At the the study of adsorption in HSE06 (starting from r2SCAN's structures) level, a (110)-oriented TiW3 surface [Fm-3m, No. 225] shows a H adsorption energy (HSE06) of -1.17 eV.
According to the study of adsorption in HSE06 (starting from r2SCAN+rVV10's structures), a (0001)-oriented BaO4Pb3 surface [P-3m1, No. 164] (remark: at this coverage) has a H adsorption energy (HSE06) of -0.28 eV.
According to the study of adsorption in HSE06 (starting from r2SCAN's structures), a (130)-oriented CGaV3 surface [Cmcm, No. 63] has a H adsorption energy (HSE06) of -1.18 eV, a Cl adsorption energy (HSE06) of -2.11 eV and a hydrogen adsorption energy minus chlorine adsorption energy with the HSE06 hybrid functional of 0.93 eV.
According to the study of adsorption in HSE06 (starting from r2SCAN's structures), a (11-20)-oriented InScTe3 surface [R3m, No. 160] (slab: large) (remark: at this coverage) has a H adsorption energy (HSE06) of 0.55 eV.
At the the study of adsorption in HSE06 (starting from r2SCAN's structures) level, a (110)-oriented BCuIr surface [Fdd2, No. 43] shows a H adsorption energy (HSE06) of -0.62 eV, a S adsorption energy (HSE06) of -1.376 eV and a hydrogen adsorption energy minus sulfur adsorption energy with the HSE06 hybrid functional of 0.75 eV.
At the the study of adsorption in HSE06 (starting from r2SCAN's structures) level, a (001)-oriented Pd3Sb3Sr2 surface [Immm, No. 71] (remark: on one of two sides that nearly tie) shows a H adsorption energy (HSE06) of 0.239 eV and a HSE06 adsorption energy of H relative to that of CO of 0.61 eV.
At the the study of adsorption in HSE06 (starting from r2SCAN's structures) level, the (0001) surface of Ti3VGa2N2 [P3m1] shows a H adsorption energy (HSE06) of -1.44 eV.
At the the study of adsorption in HSE06 (starting from r2SCAN's structures) level, a (112)-oriented HfRh2Sn surface [I4/mmm, No. 139] shows a H adsorption energy (HSE06) of -0.54 eV, a S adsorption energy (HSE06) of -1.551 eV and a hydrogen adsorption energy minus sulfur adsorption energy with the HSE06 hybrid functional of 1.02 eV.